Computed values

crystal & symmetry & case & theory & result \\
\hline
CaNi$_2$ (10$\bar{1}$0) surface & P6$_3$/mmc & 8.6 Å film & GGA-PBEsol & density of states within about 0.2 eV of the Fermi energy 1.247 states/eV per atom \\
LaCr$_2$P$_2$ & I4/mmm & - & GGA-PBEsol & density of states within about 0.2 eV of the Fermi energy 0.856 states/eV per atom; electron spin polarization in an energy window around E$_F$ 32.39 %; isotropic shear modulus μ (Hill approximation) 46.89 GPa; Young's modulus (Voigt–Reuss–Hill average) 124.8 GPa; elastic tensor component C$_{11}$ 179.6 GPa; elastic tensor component C$_{12}$ 99.72 GPa \\
Ta$_4$MoCr (110) surface & P4/mmm & 11.2 Å film & GGA-PBEsol & density of states within about 0.2 eV of the Fermi energy 0.948 states/eV per atom \\
La$_3$N$_2$S (11$\bar{2}$0) surface & P$\bar{3}$m1 & 5.7 Å film & GGA-PBEsol & density of states within about 0.2 eV of the Fermi energy 0.488 states/eV per atom \\
CaPt$_2$GaSi (100) surface & P4/nmm & 6.2 Å film & HSE12s & density of states within about 0.2 eV of the Fermi energy 0.357 states/eV per atom \\
NbCoP (010) surface & Pnma & 3.6 Å film & mBEEF & density of states within about 0.2 eV of the Fermi energy 0.613 states/eV per atom \\
HfTi$_2$Se$_6$ & P$\bar{3}$1m & - & r²SCAN+D3(BJ) & density of states within about 0.2 eV of the Fermi energy 0.127 states/eV per atom \\
YFeGe & I4/mmm & (100) surface, 6.0 Å film & r²SCAN & density of states within about 0.2 eV of the Fermi energy 0.718 states/eV per atom; electron spin polarization in an energy window around E$_F$ -26.71 %; highest spin magnetic moment among all atomic sites 2.339 Bohr magnetons \\